DFT results

Within r²SCAN+rVV10, the reaction O-Fe(iPr-amd)* + H2O + H2O → O-Fe(OH)* + HiPr-amd + H2O (co-reactant's ligand exchange; following O-H* + Fe(iPr-amd)2 → O-Fe(iPr-amd)* + HiPr-amd; the grafted Fe is bonded to one O and one OH of the surface; iPr-amd = N,N'-diisopropylacetamidinato) on α-cristobalite SiO2(101) with 4.9 single silanols per nm² (1.63 nm² cell) is found to have a ZPE(TS) − ZPE(adsorbed state) of -0.18 eV, a zero-point vibrational energy (ZPVE) correction to the TS energy, relative to the separated reactants of 0.03 eV, a zero-point correction to the co-adsorption energy of both molecules before reaction of 0.21 eV and a zero-point correction to ΔE_rxn, from the separated reactants to the separated products of 0.10 eV.